Computed values

Compound; Space group; Theory; Result
La6Ru2IrAu; R3; DFT (r2SCAN); states at Fermi level with spin-orbit coupling 0.49 per eV per atom
Ta3Rh7; C2/m, no. 12; DFT (r2SCAN); "states at Fermi level with spin-orbit coupling 0.66 per eV per atom; cohesive energy with spin-orbit coupling 6.56 eV/atom"
CaIrZn4; Pmma, no. 51; DFT (r2SCAN); "states at Fermi level with spin-orbit coupling 0.37 per eV per atom; cohesive energy with spin-orbit coupling 2.68 eV/atom"
PdIn6Bi2; P-62m, no. 189; r2SCAN+rVV10; states at Fermi level with spin-orbit coupling 0.37 per eV per atom
Hf2Sn; Cmmm; DFT (r2SCAN); states at Fermi level with spin-orbit coupling 0.57 per eV per atom
Mg5Zn2Sn; I4/mcm, no. 140; DFT (r2SCAN); states at Fermi level with spin-orbit coupling 0.37 per eV per atom
Pd8P2Te; C2/m, no. 12; DFT (r2SCAN); states at Fermi level with spin-orbit coupling 0.37 per eV per atom
Y2Ni3AuGa4; P-4m2, no. 115; DFT (r2SCAN); states at Fermi level with spin-orbit coupling 0.54 per eV per atom
Sr2ScPt7P3; I-4m2, no. 119; DFT (r2SCAN); states at Fermi level with spin-orbit coupling 0.32 per eV per atom
TiAu; P4/mmm, no. 123; DFT (r2SCAN); states at Fermi level with spin-orbit coupling 0.75 per eV per atom
UCr6P4; Pmmn; DFT (r2SCAN); states at Fermi level with spin-orbit coupling 0.51 per eV per atom
Y4CTe3; Cmmm, no. 65; r2SCAN+rVV10; states at Fermi level with spin-orbit coupling 0.32 per eV per atom